Computed values

| formula | space group | system | functional | remark | result |
|---|---|---|---|---|---|
| hexagonal Sn5AlMn6Zr | P-6m2, no. 187 | Sb dopant on a Sn site (SbSn) (site 2 of 4), 20% Sb doping | PBEsol+DMFT | - | largest local d moment surviving at long times in the paramagnet 2.182 Bohr magnetons; highest instantaneous on-site magnetic moment of the d electrons 2.769 Bohr magnetons |
| orthorhombic AuF2 | Cmce, no. 64 | isolated sheet, 4-layer stack | rVV10 | doubtful: the k-mesh, or the interpolation on it, may be too coarse | N(E) within ~0.2 eV of E_F 0.478 states/eV per atom |